When the Cl_C-N_C associate in 4H-SiC (space group P6_3mc) (4H polytype, charge +1, spin 1/2, on the hexagonal site of C and the hexagonal site of C, about C1 symmetry, nucleus: C with 4 Si at 1.87 to 1.89 Å, 4.36 Å from the atom with the most spin) is calculated with PBEsol on HSE06 geometries, the ¹³C isotropic hyperfine parameter a_iso is 21.4 MHz, the b(¹³C) (where A∥ = a + 2b) is 1.06 MHz and the spin density integrated over the atom's Voronoi cell is 0.013 electrons.
We ran DFT-r2SCAN on a Zn atom (bonded to 4 O; 3.41 Å from the defect) at an O vacancy holding two H (charge 0; as two H on metals; the missing O was bonded to 1 In and 3 Zn; nearest metals Zn at 1.8 Å, In at 1.8 Å, Zn at 2.2 Å, Zn at 2.7 Å and In at 3.2 Å) in indium zinc oxide (amorphous, 1 In per 2 Zn) (remark: not checked against measurements; a learned potential made the glass; with the core hole its sign may differ) and found that its initial-state Zn 1s core-level shift (CLS) from the mean Zn binding energy in the defect-free film is -0.27 eV and its initial-state ΔBE(Zn 1s) vs. the same atom without the defect is -0.14 eV.
When the band of the bend of OH bonded to Si (mixed with the bend of CH bonded to two C and Hf; one mode per cell) at the reacting site after the step O-Hf(C5H5)2Cl* + H2O → O-Hf(C5H5)2(OH)* + HCl (earlier: HfCp2Cl2 binds at O-H and loses Cl as HCl) on Q³ α-cristobalite SiO2(101) surface (4.9 SiOH nm⁻²) (1.6 nm² supercell) is calculated with rev-vdW-DF2 (remark: not checked against measurements; the product may have lower forms), the infrared band strength per cell for out-of-plane polarisation is 42 km/mol.
We ran RPBE ΔSCF on r²SCAN+rVV10 geometries on a C atom (in C12H35HfN4; bonded to 3 H and N; one of 4 alike) of reacted Hf(NEtMe)4 (turned into C12H35HfN4 (with H3 from the slab, on O)) on TiN(111), with a full layer of O in the places of the next N, and H on one O in three (coverage 0.62 per nm²) (remark: not checked against measurements; an idealized termination; other products may be lower; the hole is probably overscreened in this small cell) and found that its core-level C 1s binding-energy shift (relative to C bonded to 3 H and N in gaseous Hf(NEtMe)4, a mean over 4 such atoms, after adding the adsorbate-free surface's work function) is -0.41 eV.